Simulation summary

DFT-r2SCAN gives lithium thioantimonate (Li3SbS4) (Pmn21, orthorhombic) an energy of the self-trapped hole level above the valence band maximum of 1.23 eV and a hole self-trapping energy of 0.28 eV.